Calculated properties

- B3O4Cl (C2, no. 5): r²SCAN+rVV10 modulus of elasticity in shear 19 GPa, elastic modulus (E) 46 GPa
- magnesium cobalt hydride (Mg3Co2H12) (P-3, no. 147), without spin polarization: DFT-r2SCAN calculated Eg^dir 2.66 eV
- PtBe intermetallic (P6_3/mmc, no. 194): DFT-r2SCAN magnetic moment per atom 0.00 μB/atom
- ordered Sr1.5Ca1.5P2 (P3m1, no. 156), gap: HSE06, wavelength: 589, thickness: 500: an independent-particle absorption spectrum (r²SCAN, shifted to HSE06's gap) calculated absorption onset relative to the band gap 0.18 eV, spread in the absorption edge across light polarizations 0.29 eV, absorption coefficient at 589 nm 0.00 per μm, theoretical maximum solar cell efficiency for a film 500 nm thick 10.1 %, real refractive index (589 nm) 2.75, birefringence (λ = 589 nm) 0.063